RPBE gives the (110) surface of Mg2Ir5SiB2 (space group P4/mbm, tetragonal) an E_ads(O) from RPBE of -0.263 eV, a RPBE Ead(OOH) of 2.19 eV and a RPBE ΔΔE_ads (O − OOH) of -2.45 eV.
r2SCAN, from the Fermi surface gives TcAl6 (space group Cmcm, orthorhombic) an average plasma frequency of 3.27 eV.
r2SCAN+rVV10 gives the (210) surface of BaAg2Te2 (space group Pnma, orthorhombic) an ionization potential (IP) of 4.73 eV.
r²SCAN gives a dilute Cu solute in FeCo4Ga (space group C2/m, monoclinic) a Cu solution energy E_sol of 0.21 eV, a solution enthalpy ΔH_sol of Cu at the solid solubility limit of 0.21 eV, a Cu impurity relaxation volume Ω_rel of -1.7 Å³ and a change in heat of solution ΔH_sol on going from the elemental reference to saturation of 0.00 eV.
RPA, on RPBE's structures gives the (010) surface of MnP-type iridium monosilicide (space group Pnma, orthorhombic) (sites: 2) a CO adsorption energy (RPA) of -1.55 eV.
r2SCAN+rVV10 predicts that Bi2InS4I (space group C2/m, monoclinic) has a mean atomic volume of 26.5 A^3/atom.
r2SCAN+U+rVV10 predicts that Cu2VO3(PO4) (space group Cc, monoclinic) has a crystallographic density Dx of 4.06 g cm⁻³ and a formation energy with respect to competing phases of 20 meV/atom.
r²SCAN predicts that the (10-11) surface of Ti5Al2C2N (space group R-3m, rhombohedral) has a surface formation energy of 2.23 J m-2.